First-principles data

Formula; Space group; Case; Method; Remark; Result
spinel zinc cobaltite; -; neutral Zn monovacancy, cell size N_atoms = 28; PBEsol; -; "net spin moment of the cell 2.003 μB; largest spin moment on one atom 0.250 μB"
TaRuFeAl; F-43m; neutral Fe vacancy, 32-atom cell; r2SCAN; doubtful: the moment doesn't fit the electron count, so bands are partly filled on this k-mesh; "net spin moment of the cell 1.629 μB; largest spin moment on one atom 0.937 μB"
Mn2CuAs2O8; No. 2; neutral H interstitial defect, cell size N_atoms = 26; PBEsol+SOC; -; "net spin moment of the cell 19 μB; largest spin moment on one atom 4.429 μB; largest orbital moment on one atom, in size 0.058 μB"
NaI3O8; No. 81; P at the O position (site 4 of 4), 6.25% P substitution; LAK; -; "net spin moment of the cell 1 μB; largest spin moment on one atom 0.402 μB"
Al7P5As2; No. 160; neutral As monovacancy (site 1 of 2), cell size N_atoms = 56; LDA; doubtful: the moment doesn't fit the electron count, so bands are partly filled on this k-mesh; "net spin moment of the cell 0.567 μB; largest spin moment on one atom 0.120 μB"
KCrC4H4O10; No. 12; neutral F interstitial defect, cell size N_atoms = 40; r²SCAN+rVV10; -; "net spin moment of the cell 5 μB; largest spin moment on one atom 2.546 μB"
LiLa2RuO6; P21/c; neutral H interstitial, 40-atom cell; BEEF-vdW; not the ground state; "net spin moment of the cell 11 μB; largest spin moment on one atom 1.885 μB"
Sr2GeSe4; No. 40; Bi at the Se position (3-fold site), 1 in every 16 substituted; r²SCAN+rVV10; -; "net spin moment of the cell 1 μB; largest spin moment on one atom 0.307 μB"
MnRh2S4; No. 141; Cu at the Mn position, 1 in every 4 substituted; PBEsol+SOC; -; "net spin moment of the cell 4.005 μB; largest spin moment on one atom 3.894 μB; largest orbital moment on one atom, in size 0.017 μB"
Ga2S2Te; I41md; Pd substituting for Ga, 1 in 12; PBEsol+SOC; -; "net spin moment of the cell 0.988 μB; largest spin moment on one atom 0.299 μB; largest orbital moment on one atom, in size 0.037 μB"
Ru9Ir5; No. 156; Co at the Ru position (site 4 of 9), 11.1% Co substitution; LDA; doubtful; net spin moment of the cell 1.375 μB
Cd4HgZnS6; No. 156; neutral antisite Hg on the S sublattice (site 5 of 6), cell size N_atoms = 36; r2SCAN; doubtful: the moment doesn't fit the electron count, so bands are partly filled on this k-mesh; "net spin moment of the cell 1.875 μB; largest spin moment on one atom 0.180 μB"
Cd4Se3Te; No. 156; Bi at the Se position (site 1 of 6), 1 in every 18 substituted; PBEsol; doubtful; "net spin moment of the cell 0.337 μB; largest spin moment on one atom 0.084 μB"
Ca3SbBr3; No. 221; neutral antisite Br on the Sb sublattice, cell size N_atoms = 28; r²SCAN+D4; -; "net spin moment of the cell 0.077 μB; largest spin moment on one atom 0.003 μB"
La2MoO5; I4/m; Nb substituting for Mo, 1 in 4; vdW-DF-cx; doubtful: the moment doesn't fit the electron count, so bands are partly filled on this k-mesh; "net spin moment of the cell 2.399 μB; largest spin moment on one atom 0.526 μB"
S4O15I2; No. 1; Se at the I position (site 1 of 2), 25% Se substitution; r²SCAN+D3(BJ); -; net spin moment of the cell 1 μB
CdZn3S3Te; No. 156; neutral Zn monovacancy (site 3 of 6), cell size N_atoms = 48; r2SCAN; doubtful; "net spin moment of the cell 0.126 μB; largest spin moment on one atom 0.039 μB"
Cs2UBr6; Fm-3m; neutral Cs vacancy, 36-atom cell; r2SCAN; -; "net spin moment of the cell 6.997 μB; largest spin moment on one atom 1.905 μB"
silver zinc tin sulfide (Ag2ZnSnS4); No. 121; vanadium at the Sn position, 1 in every 4 substituted; PBEsol; -; "net spin moment of the cell 0.963 μB; largest spin moment on one atom 0.905 μB"
RbSnBi; No. 186; Al at the Sn position, 1 in every 8 substituted; r2SCAN; doubtful: the moment doesn't fit the electron count, so bands are partly filled on this k-mesh; "net spin moment of the cell 0.778 μB; largest spin moment on one atom 0.187 μB"
Sr2ScRuO6; No. 12; neutral O self-interstitial, cell size N_atoms = 30; r²SCAN+D3(BJ); not the ground state; "net spin moment of the cell 9 μB; largest spin moment on one atom 1.724 μB"
zinc molybdate (ZnMoO4); No. 13; Mn at the Mo position, 1 in every 4 substituted; WC; -; "net spin moment of the cell 1 μB; largest spin moment on one atom 1.824 μB"
LiNbTe2; No. 194; Ti at the Nb position, 1 in every 8 substituted; LDA; doubtful; "net spin moment of the cell 0.107 μB; largest spin moment on one atom 0.036 μB"
Be2BO3F; No. 167; Sn at the B position, 1 in every 6 substituted; LDA; -; "net spin moment of the cell 1 μB; largest spin moment on one atom 0.272 μB"
BaAgInP2; C2/m; neutral In vacancy, 30-atom cell; PBEsol; doubtful; "net spin moment of the cell 0.219 μB; largest spin moment on one atom 0.042 μB"
Sn5O6; No. 14; F at the O position (site 2 of 3), 1 in every 24 substituted; r²SCAN+rVV10; -; "net spin moment of the cell 1 μB; largest spin moment on one atom 0.067 μB"
Ba2SrV2O8; No. 166; neutral vanadium monovacancy, cell size N_atoms = 26; LDA+U; doubtful: the cell's symmetry or starting geometry may have kept it from a lower structure; "net spin moment of the cell 1 μB; largest spin moment on one atom 0.307 μB"
In2TeSe; No. 187; Zn at the In position (next to 1 In and 3 Te), 1 in every 16 substituted; r²SCAN+D3(BJ); doubtful: the moment doesn't fit the electron count, so bands are partly filled on this k-mesh; "net spin moment of the cell 0.557 μB; largest spin moment on one atom 0.030 μB"
LaSc2BiO6; Pmm2; neutral F interstitial, 30-atom cell; TASK; -; "net spin moment of the cell 1 μB; largest spin moment on one atom 0.174 μB"
HgZn2S3; No. 160; Cu at the Zn position (site 1 of 2), 1 in every 8 substituted; r2SCAN; doubtful: the moment doesn't fit the electron count, so bands are partly filled on this k-mesh; "net spin moment of the cell 0.777 μB; largest spin moment on one atom 0.252 μB"
YScO3; Pnma; Au substituting for Sc, 1 in 8; MS1; -; "net spin moment of the cell 2 μB; largest spin moment on one atom 0.850 μB"
ilmenite cadmium metastannate; No. 148; neutral antisite Cd on the Sn sublattice, cell size N_atoms = 40; PBEsol; -; "net spin moment of the cell 2 μB; largest spin moment on one atom 0.231 μB"